* GeSc₂SeTe₃(100) surface in Imm2, thickness t = 14.5 Å: DFT (PBE) ionisation energy 4.76 eV
* PdSe2 in Pa-3, (001) surface, 6.2 Å film: DFT (r2SCAN) ionisation energy 5.28 eV
* GaAlSbBi(112̄0) surface in R3m, thickness t = 4.5 Å: DFT (PBE) ionisation energy 4.72 eV
* Si₂CGe(112̄0) surface in P3m1, thickness t = 6.9 Å: DFT (LDA) ionisation energy 4.46 eV
* Mo₂S₃Se in P2₁/m, free-standing 2D crystal, layer count 2: r²SCAN+rVV10 ionisation energy 5.24 eV
* Li₂TaNbO₆(112̄0) surface in R3̄, thickness t = 10.4 Å: HSE06@PBE (remark: doubtful: the cells may differ in a second way, such as a distortion that only some of them made, so their differences needn't come from the stated change) ionisation energy 8.03 eV
* ZnSiCS in R3m, (11-20) surface, 8.2 Å film: PBEsol+D3(BJ) ionisation energy 4.72 eV
* AlPO4 in P21, (001) surface, 4.5 Å film: PBE0@PBE ionisation energy 10.01 eV
* HfSSe in P3m1, free-standing 2D crystal, layer count 2: DFT (LDA) (remark: doubtful) ionisation energy 5.90 eV
* α-quartz germanium dioxide(0001) surface, thickness t = 5.7 Å: DFT (PBEsol) ionisation energy 8.18 eV
* HfGeO₄ (hafnium germanate) in P2/c, (001) facet, thickness t = 7.4 Å: WC ionisation energy 5.53 eV
* β-zirconium nitride chloride, free-standing 2D crystal, layer count 2: DFT (r2SCAN) ionisation energy 6.87 eV
* ZrO2 in P42/nmc, (100) surface, 3.6 Å film: DFT (r2SCAN) ionisation energy 6.43 eV
* TlVO₃ (thallium metavanadate) in Pbcm, (010) facet, thickness t = 5.5 Å: r²SCANh ionisation energy 7.97 eV
* Hf2ZrS2Se4 in Cm, sheet, 2 layers: rev-vdW-DF2 ionisation energy 5.85 eV
* Zn3S2Se in P3m1, (11-20) surface, 7.7 Å film: DFT (PBE) ionisation energy 5.90 eV